{"compound": "[Cu(C6H5N3)(H2O)5]²⁺(aq)", "system": "octahedral, doublet, ligand bound by 1 ring N, protonated at ring N; ligand, in any protonation state: benzotriazole", "method": "B3LYP-D4/C-PCM with 12 explicit outer waters", "average distance from copper to the nitrogen donor in the ligand's ring [angstrom]": 2.011, "mean bond length ⟨Cu–O_w⟩ [angstrom]": 2.186, "n_HB donated to outer-shell waters": 11, "number of HOH···solute hydrogen bonds from the outer waters": 4}
{"compound": "MIM structure with a monoclinic HfO2(010) dielectric, TiN(001) electrodes and 3.7 × 10¹⁴ cm⁻² of excess O", "system": "O atom (bonded to 3 Hf at 2.02 to 2.16 Å; 2.7 Å from the defect's centre; 4.4 Å into the monoclinic HfO2(010) from the electrode's outer plane) at C on O's site (2.2 Å into the monoclinic HfO2(010) from the electrode's outer plane) in a stack", "method": "PBEsol ΔSCF on r2SCAN geometries", "remark": "atoms' shifts narrowly missed their lab check; one small model of the interface; the oxide's binding energies are probably too high", "O 1s XPS peak position in binding energy (E_F = 0, calibrated to one measured peak) [eV]": 530.33}
{"compound": "adsorbed methanol on the bare (111) surface of palladium", "system": "coverage 0.95 per nm², intact", "method": "rev-vdW-DF2", "remark": "the same calculation in r2SCAN+rVV10 missed its lab check", "adsorption energy (negative if bound) [eV]": -0.54}
{"compound": "gas-phase electron-impact dissociative ionization SeS + e⁻ → Se⁺ + S + 2e⁻", "method": "B2GP-PLYP-D3(BJ)//ωB97X-D3(BJ)", "remark": "not checked against measurements", "minimum energy thermochemically required for the reaction at 0 K [eV]": 13.40}
{"compound": "gas-phase reaction [GaH2(OEt)]2 → 2 GaH2(OEt)", "method": "a collision-limit estimate on r2SCAN-D4//PBE0-D3(BJ)", "remark": "not checked against measurements", "maximum possible log10 k∞ at 200 °C, k∞ in s⁻¹": -1.1, "maximum possible log10 k∞ at 300 °C, k∞ in s⁻¹": 2.6, "maximum possible log10 k∞ at 400 °C, k∞ in s⁻¹": 5.2}
{"compound": "gaseous CMe", "system": "name: methylcarbon", "method": "ωB97X-D3(BJ)", "C–C distance [angstrom]": 1.441}
{"compound": "SiMe3(NHSiMe3) adsorbed on α-cristobalite SiO2(101) with 4.9 single silanols per nm²", "system": "coverage 0.61 per nm², intact", "method": "r2SCAN+rVV10", "remark": "this method missed its lab check", "adsorption energy (negative if bound) [eV]": -0.90}
{"compound": "substitutional vanadium (V_Mo) in free-standing ML 2H-MoS2 at 2% tensile biaxial strain", "method": "dielectric-dependent range-separated hybrid r2SCAN", "remark": "a charge is only barely stable; such values missed their lab check", "ε(0/+) − E_v [eV]": 0.01, "E_c − ε(0/+) [eV]": 2.23, "(+1/0) charge transition level relative to the vacuum level [eV]": -6.50}
{"compound": "yttrium-doped AlN, hexagonal BN-like polymorph with planarity enforced, 16.7% cation-site doping", "system": "clamped to the wurtzite phase's (0001) plane at -3% biaxial strain, one quasi-random Al40Y8N48 cell", "method": "DFT-PBEsol", "remark": "not checked against measurements", "total energy difference with respect to the wurtzite-phase film [meV per formula unit]": 539.9}
{"compound": "the reaction CH3N* → CH2N* + H* on Mo/N-terminated β-Mo2N(001)", "method": "RPBE//rev-vdW-DF2", "E_a from the adsorbed reactant [eV]": 0.60}
{"compound": "α-quartz germanium dioxide", "space_group": "P3121, No. 152", "system": "H at an interstitial site, charge 0, spin 1/2, about C1 symmetry, nucleus: H with 1 O at 0.98 Å, part of the defect, 2.82 Å from the atom with the most spin", "method": "DD-PBE0 on HSE06 geometries", "remark": "this charge is never the stable one", "¹H Fermi contact coupling [MHz]": 20.0, "¹H dipolar hyperfine coupling T (A∥ = a_iso + 2T) [MHz]": 5.16, "local spin population from Voronoi analysis [electrons]": 0.016}
{"compound": "free-standing α-Ga2O3(01-12) thin film (corundum, R-3c, 6 cation layers)", "system": "indexed on a 5.0 × 5.0 × 13.4 Å cell, bare", "method": "r2SCAN+rVV10", "remark": "not checked against measurements", "mean metal–ligand bond distance ⟨d⟩ in metal layer 1 numbered from the surface and averaged over the two faces [angstrom]": 1.940, "mean metal–ligand bond distance ⟨d⟩ in metal layer 2 numbered from the surface and averaged over the two faces [angstrom]": 1.996, "mean metal–ligand bond distance ⟨d⟩ in metal layer 3 numbered from the surface and averaged over the two faces [angstrom]": 1.977}
{"compound": "bare RuAl(110)", "system": "Ru atom (bonded to 10 C) of intact adsorbed RuCp2, coverage 1.00 per nm²", "method": "r2SCAN ΔSCF on r2SCAN+rVV10 geometries", "remark": "its lab check passed, but had no case like this; at best metastable, as a reacted form is lower; less sure for a transition metal in a compound", "Ru 3d5/2 core-level shift excluding final-state screening, relative to the same line of the substrate [eV]": 0.78}
{"compound": "a shorted capacitor of wurtzite Al0.75Sc0.25N (0001) between Co(0001) electrodes", "system": "8 cation planes thick, ordered alloy with zigzag chains of the rarer cation, hcp Co strained to fit the film, abrupt single-domain model", "method": "PBEsol with a finer k-mesh on r2SCAN+rVV10 geometries", "remark": "the same calculation in r2SCAN+rVV10 missed its lab check; an electrode reconstructed; includes any change in the interface's bonding", "electron barrier change ΔΦ_n upon polarization switching (away from the electrode minus toward it) [eV]": -0.28}
{"compound": "amorphous TiO2 film surface with an areal OH density of 4.1/nm²", "system": "reaction O-H* + Ru(tmm)(CO)3 → O-Ru(CO)3(tmm·H)* (Ru(tmm)(CO)3 = tricarbonyl(trimethylenemethane)ruthenium) at a full inhibitor layer of aniline (bound by aniline + OH* → C6H6N* + H2O; 2.7 per nm²), 1.46 nm² cell, gas at 10 Pa", "method": "transition-state theory on optB88-vdW//r2SCAN+rVV10", "remark": "not checked against measurements; an unconfirmed saddle; one patch of a glass that a learned potential made; with estimated vibrations", "activation energy for reaction out of the adsorbed state from the Arrhenius equation at 250 °C [eV]": 1.40, "log10 of the first-order rate constant for reaction of the adsorbed species, in s⁻¹, at 250 °C": -1.0, "log10 of the reactive sticking probability at 250 °C": -9.2}
{"compound": "clean Ru(0001) vs. a-Si3N4, σ(NH2) = 4.3 nm⁻², σ(NH) = 4.3 nm⁻²", "system": "initial uptake of bis(2,4-dimethylpentadienyl)ruthenium after the inhibitor acetylacetone (enol) (100 Pa; a layer with a one-molecule gap in each cell wherever it stays), precursor at 10 Pa", "method": "transition-state theory on rev-vdW-DF2//r2SCAN+rVV10 (no better than guessing on published processes)", "remark": "this method missed its lab check on sticking probabilities; first steps on ideal surfaces, not a film's selectivity; one patch of a glass that a learned potential made; the slab has a lower form; this approach missed its lab check on selectivity; uptake on Ru(0001) may be too high", "log10 of the ratio of the uptake rate on Ru(0001) to that on Si3N4 at 150 °C": 9.6, "log10 of the ratio of the uptake rate on Ru(0001) to that on Si3N4 at 250 °C": 6.3, "log10 of the ratio of the uptake rate on Ru(0001) to that on Si3N4 at 350 °C": 4.8}
{"compound": "SiC", "space_group": "F-43m", "system": "coherent twin boundary on (111), a rotation twin, under 2% compressive biaxial strain in the plane", "method": "LDA on r2SCAN geometries", "potential energy offset for electrons across the fault, cation-face side minus anion-face side [eV]": 0.103}
{"compound": "SiH3SiH2(ads) on F-precovered Ir(111) with an F areal density of 13.6 × 10^14 cm⁻²", "system": "1.03 nm² cell", "method": "rev-vdW-DF2", "remark": "this method missed its lab check on clean surfaces", "formation energy (reference species: SiH4(g), H2(g)) [eV]": -2.19}
{"compound": "CFClI⁻ formation by electron attachment to gas-phase CFCl2I with loss of a neutral chlorine atom", "method": "PBE0-D3(BJ)//ωB97X-D3(BJ)", "remark": "not checked against measurements", "minimum energy thermochemically required for the reaction at 0 K [eV]": 0.91}
{"compound": "clean Si(001)-2×1, strained by +3.0% in its plane", "system": "reaction Sn (second layer) + Si (top layer) → Sn (top layer) + Si (second layer) (direct exchange between the top two layers; the two bonded atoms swap places directly, with no adatom or vacancy to help), 2.51 nm² cell", "method": "HSE06-D3(BJ)//r2SCAN+rVV10", "remark": "not checked against measurements", "net energy change on reaction, ΔE [eV]": -0.38, "energy of reaction to the product, lowest-energy site found [eV]": -0.51}
{"compound": "amorphous phase of In-Ga-Zn-O with 1:1:2 cation stoichiometry", "system": "O atom (bonded to 1 Ga and 2 Zn; to 2 Ga and 1 Zn without the defect; 3.24 Å from the defect) at an O vacancy (charge +2; the missing O was bonded to 1 In, 1 Ga and 2 Zn; nearest metals Zn at 2.4 Å, In at 2.5 Å, Zn at 2.7 Å, Zn at 2.9 Å and Ga at 3.0 Å)", "method": "LAK on r2SCAN geometries", "remark": "such values missed their lab check; a learned potential made the glass; includes a lasting rearrangement of the glass", "C_Q(¹⁷O) [MHz]": 4.69}
{"compound": "porous organosilicate glass (SiCOH) with a CH3:Si ratio of 2:3 (Si27C18O45H54 model)", "system": "one He atom, at one cell's lowest site, centred 2.78 Å from the nearest atom of the undisturbed glass, closest contact He to H 2.80 Å, at rest", "method": "r2SCAN+rVV10", "remark": "the glass is a bond-switching model", "harmonic wavenumber ν̃ of the highest-frequency guest mode in a rigid glass matrix [cm⁻¹]": 60}
{"compound": "bare cubic TaN(100), distorted", "system": "C atom (in C4F6; bonded to 2 F and 2 C; one of 2 alike) of reacted octafluorocyclobutane (split into C4F6 (on Ta) and 2 × F (on Ta)), coverage 0.65 per nm²", "method": "r2SCAN on r2SCAN+rVV10 geometries", "remark": "the thin slab distorts; the surface is metastable, as it has a lower form; other products may be lower", "net Bader charge of the carbon atom in the ground state [e]": 1.22, "QTAIM charge of C in the presence of the core hole, including the hole's charge [e]": 0.15, "extra electrons in the adsorbate's Bader volumes with the core hole relative to the ground state (overestimate of charge transfer)": 0.87}
{"compound": "wurtzite-structure AlN with 50% of its cation sites occupied by Er", "system": "stress-free, one quasi-random Al24Er24N48 cell, lowest unconstrained path found for polarization reversal in 48 formula units", "method": "DFT-r2SCAN", "remark": "not checked against measurements", "ΔE_sw (switching barrier) [meV per formula unit]": 39.2}